- product complex for the gas-phase ligand-exchange reaction SnCl₄ + Al(CH₃)₃ → Sn(CH₃)Cl₃ + Al(CH₃)₂Cl, 2S+1 = 1: ωB97X-D3(BJ) distance between the Sn and Cl atoms whose bond is broken in the reaction 2.90 Å, Mayer bond order for the tin–chlorine bond that undergoes cleavage in the reaction 0.30, distance between the Al and C atoms whose bond is broken in the reaction 4.21 Å, Mayer bond order for the aluminum–carbon bond that undergoes cleavage in the reaction 0.00, distance between the Sn and C atoms that become bonded in the reaction 2.10 Å, MBO(Sn–C) for the bond formed during the reaction 1.10
- an intermediate of the gas-phase ligand exchange SnCl2 + Al(CH3)3 → Sn(CH3)Cl + Al(CH3)2Cl, singlet, with both the old and the new bonds: ωB97X-D3(BJ) distance between the Sn and Cl atoms whose bond is broken in the reaction 2.57 Å, Mayer bond order for the tin–chlorine bond that undergoes cleavage in the reaction 0.53, distance between the Al and C atoms whose bond is broken in the reaction 2.15 Å, Mayer bond order for the aluminum–carbon bond that undergoes cleavage in the reaction 0.57, distance between the Sn and C atoms that become bonded in the reaction 2.42 Å, MBO(Sn–C) for the bond formed during the reaction 0.56
- formation of Sn(SiCl₃)Cl₃ from SnCl₄ and SiCl₂ via gas-phase insertion: ωB97X-D3(BJ) distance between the Sn and Cl atoms of the reacting bond in the first reactant 2.28 Å, Mayer bond index for the Sn-Cl bond that reacts in the first reactant 1.04, Hirshfeld charge q_Sn in reactant 1 0.56 e
- abstraction reaction SnCl₂ + H → SnCl + HCl in the gas phase: ωB97X-D3(BJ) distance between the Sn and Cl atoms of the reacting bond in the first reactant 2.35 Å, Mayer bond index for the Sn-Cl bond that reacts in the first reactant 1.01, Hirshfeld charge q_Sn in reactant 1 0.49 e